Simulation summary

Within PBEsol ΔSCF on r2SCAN+rVV10 geometries, a surface Mo atom (bonded to O and 10 Mo, and to Cl of the adsorbate; 1.0 Å below the adsorbate-free surface's top heavy atom; one of 2 alike) beside intact adsorbed HfCp2Cl2 on Mo(110)-(2×1) with 0.5 ML of O in threefold hollow sites (surface coverage 0.89 nm⁻²) (remark: its lab check passed, but had no case like this) is found to have a binding energy of the Mo 3d5/2 photoemission line (zero at the Fermi level, calibrated using one measured line) of 228.05 eV and a Mo 3d5/2 core-level shift with respect to the substrate line of 0.16 eV.